Calculated properties

PET-OMat-S (machine-learned potential) gives orthorhombic AlCo3Mn2 (Cmmm) a cell volume per atom of 11.5 Å³/atom.
r²SCAN gives In4NAs2Sb (R3m) a cell volume per atom of 26.6 Å³/atom.
GGA-PBE gives orthorhombic B4Ni13Pr4 (Cmmm) a cell volume per atom of 14.1 Å³/atom.
SevenNet-0 (machine-learned potential) predicts that tetragonal Br2Cs2I4Nb (I4/mmm) has a cell volume per atom of 44.9 Å³/atom.
PET-OMat-S (machine-learned potential) gives tetragonal Al4Ge2NiSc2 (I4/mmm) a cell volume per atom of 17.2 Å³/atom.
GGA-PBEsol gives tetragonal Nb6Ta (I4/mmm) ((001) plane strained biaxially by +0.8%) a cell volume per atom of 17.6 Å³/atom.
WC predicts that Rb4Mg2SnSi (Amm2) has a cell volume per atom of 39.5 Å³/atom.
DFT-LDA gives Ir4HgGa3 (P4/mmm) a cell volume per atom of 14.3 Å³/atom.
SevenNet-l3i5 (machine-learned potential) predicts that monoclinic KLiO2Zn (C2/m) (uniaxial strain ∥ [001]: +3.6%) has a cell volume per atom of 13.7 Å³/atom.
HSE predicts that RePt3O6 (Cmmm) has a cell volume per atom of 11.2 Å³/atom.
PBEsol+D3(BJ) gives trigonal Al3AsGaP3 (P3m1) a cell volume per atom of 20.6 Å³/atom.
GGA-PBEsol gives MgPb4S2Se3 (R3m) a cell volume per atom of 32.7 Å³/atom.